Calculated properties

crystal	space group	system	theory	remark	result
aqueous-phase reaction of H$_3$PO$_4$, aided by H$_3$O⁺, with the silicon nitride model compound Si(NH$_2$)F$_2$-NHSiH$_3$ to break the Si–N bond	-	3 further explicit waters, etchant at 1 mol/L, its parts already together, associative path	PBE0-D3(BJ)/SMD//B3LYP-D4	this method missed its lab check	ΔG of the reactant complex vs. separated reactants (25 °C) 11.5 kJ mol⁻¹; relative free energy ΔG of the adduct IM1 at 25 °C (separated reactants taken as zero) -33.8 kJ mol⁻¹; ΔG of TS2 vs. separated reactants (H transfer, 25 °C) -10.1 kJ mol⁻¹; ΔG(separated reactants → adduct Int2) at 25 °C -41.9 kJ mol⁻¹; G$_{rel}$ of the 3rd TS (Si-O bond-forming step, T = 25 °C, zero at separated reactants) -17.2 kJ mol⁻¹; G$_{rel}$ of the 3rd intermediate (adduct, T = 25 °C, zero at isolated reactants) -71.2 kJ mol⁻¹
ferroelectric orthorhombic (Pca2_1) Hf$_{0.5}$Zr$_{0.5}$O$_2$(001) sandwiched between RuAl(110) electrodes under short-circuit conditions	-	8 cation planes thick, ordered alloy, CsCl-type RuAl strained to fit the film, abrupt single-domain model, polarization counted from cubic fluorite, with 1/2 N added for each outermost cation at its top interface	RPBE on r²SCAN+rVV10 geometries	not checked against measurements; such voltages were far off in lab checks, mostly with the wrong sign	(φ$_n$^top − φ$_n$^bottom)/e at zero displacement field -0.07 V
O$_3$* → O$_2$* + O* on Cp-precovered Ru(10$\bar{1}$5) (1.8 Cp/nm²)	-	1.69 nm² cell	rev-vdW-DF2	this method missed its lab check on clean surfaces' barriers; the layer rearranges into a higher form than its reference, and a lower one may exist; no saddle, as the path falls straight to the products; a reactant or product has no intact minimum	maximum energy along the proposed reaction path, relative to the gas-phase reactant -3.90 eV
In-Zn-O in the amorphous phase (In:Zn at. ratio 1:3)	-	Zn atom (bonded to 4 O at 1.94 to 2.05 Å) (the higher in coupling of 2 such), defect-free, quenched sample 5	r²SCAN	such values missed their lab check; a learned potential made the glass	⁶⁷Zn C_Q 15.1 MHz; asymmetry parameter η of the electric field gradient tensor 0.64
(110) MgF$_2$	-	reaction Mg(dmae)* + F* + Hdmae(g) → Mg(dmae)2* + HF(g) (dmae = 2-dimethylaminoethoxide) at a top Mg atom (originally bonded to 5 F), 1.58 nm² cell	RPBE//r²SCAN+rVV10	not checked against measurements; a state may be metastable	reaction energy of the ligand's uptake 1.60 eV
Ga-Zn-O in the amorphous phase (Ga:Zn at. ratio 1:2)	-	O atom (bonded to 4 Zn; 2.68 Å from the defect) at an O vacancy holding two H (charge 0; as two H on metals; the missing O was bonded to 1 Ga and 3 Zn; nearest metals Ga at 1.7 Å, Zn at 2.2 Å, Zn at 2.4 Å, Zn at 2.5 Å and Zn at 3.3 Å)	r²SCAN	not checked against measurements; a learned potential made the glass; includes a lasting rearrangement of the glass; with the core hole its sign may differ	initial-state contribution to the O 1s binding energy shift from the average over O atoms in the defect-free film -0.15 eV; O 1s binding energy shift without final-state effects, relative to the same atom in the absence of the defect -0.06 eV
AlSb	F-43m	Bi on Al's site	DD-RSH-CAM	-	nearest-neighbour Bi–Sb distance, charge state +2 2.89 Å; Bi displacement from the ideal lattice site, charge state +2 0.12 Å
wurtzite ZnO with Cd on 8.33% of the cation sites	-	(0001) film at -2% biaxial strain, one quasi-random Zn44Cd4O48 cell, single domain	r²SCAN+rVV10	not checked against measurements	elastic constant C$_{11}$ 203 GPa; elastic constant C$_{12}$ 136 GPa; elastic constant C$_{13}$ 127 GPa; elastic constant C$_{33}$ 252 GPa; elastic constant C$_{44}$ 29 GPa
vanadium aluminum carbide	P6$_3$/mmc	interstitial oxygen ($\mathrm{O_{i}}$) diffusion	PBEsol on rescaled r²SCAN geometries	not checked against measurements	migration barrier for 3D diffusion without ZPE correction 5.44 eV; 3D diffusion barrier with r2SCAN zero-point correction 5.43 eV
reaction Co(tmeda)Cl2* → Co(CH3N(CH2)CH2CH2N(CH3)CH3)Cl2* + H* on Co/Si-terminated CoSi(100) precovered with 5.1 CH3 per nm²	-	1.56 nm² cell, tmeda: tetramethylethylenediamine	r²SCAN+rVV10//rev-vdW-DF2	the same calculation in rev-vdW-DF2 missed its lab check on clean surfaces' barriers; the energy of spin polarization is rev-vdW-DF2's; the barrier may be too low, as DFT didn't follow the whole path; the clean surface was searched harder than the layer; the slab's lower magnetic state isn't used; may be off by tenths of an eV, from the treatment of spin; it binds differently on the clean surface	transition-state destabilization relative to the clean surface, both energies referenced to the gas (positive = less stable) 2.66 eV
β-ZrF$_4$ (100) surface	-	ligand transfer F* + SOCl2 → Cl* + SOFCl, which hands Cl to a top Zr atom (originally bonded to 6 F), 1.54 nm² cell	r²SCAN+rVV10	-	net Bader charge on the reacting Zr atom at the saddle point 2.85 e; net Bader charge on the reacting F atom at the saddle point -0.68 e; net Bader charge on the reacting S atom at the saddle point 1.94 e; net Bader charge on the reacting Cl atom at the saddle point -0.55 e
gas-phase ion-pair formation e⁻ + Ru(allyl)(CO)2 → Ru(allyl)(CO)⁻ + CO⁺ + e⁻	-	-	CCSD(T)//ωB97X-D3(BJ)	not checked against measurements; a ground state's spin is unsure	thermodynamic threshold energy at 0 K 14.75 eV
4H-silicon carbide	-	($\mathrm{F_{i}}$–$\mathrm{S_{C}}$) defect complex, 4H polytype, charge 0, spin 1/2, on the hexagonal site of C, about Cs symmetry, nucleus: Si with 3 C at 1.84 to 1.85 Å and 1 S at 2.16 Å, with the most spin	HSE06	probably depends on the cell's size	atomic spin population (Voronoi partitioning) 0.181 electrons; N$_s$↑ − N$_s$↓ in the atom's PAW sphere 0.006 electrons; PAW-sphere p spin population of the atom 0.059 electrons; integrated d spin density inside the atomic PAW sphere 0.017 electrons
intermediate formed when H$_2$O$_2$ oxidizes the In-P bond of the InP model cluster In(OH)$_2$(H$_2$O)-PH$_2$ in water	-	6 further explicit waters, etchant at 1 mol/L, multistep oxidation; at this point: with the bond whole and a new group other than water on the metal	ωB97M-V/SMD//B3LYP-D4	-	WBI of the In–P bond to the leaving group 0.85; charge of the central In in Knizia's intrinsic atomic orbital scheme 1.30 e; charge of the departing P atom in the intrinsic atomic orbital basis -0.31 e
B-niobia	C2/c	$\mathrm{Fe_{Nb}}$ center	r²SCAN with HSE06 band edges	a charge may not be stable; less sure for a partly filled d or f shell; the host's gap is unsure; this method missed its lab check	(0/2−) transition level above the valence band 1.75 eV; (0/2−) transition level below the conduction band 2.31 eV
decomposition of surface-bound SiH$_3$N(CH$_3$)$_2$ to surface-bound SiH$_2$N(CH$_3$)$_2$ and H on Si-terminated PtSi(011) (b < a < c) bearing an Pt precoverage of 17.7 per nm²	-	1.58 nm² cell	optB88-vdW//rev-vdW-DF2	the same calculation in rev-vdW-DF2 missed its lab check on clean surfaces' barriers; an adsorbed state may be short-lived; it may split as it lands; the saddle has no imaginary mode on a rigid slab	activation barrier relative to the adsorbed reactant 0.03 eV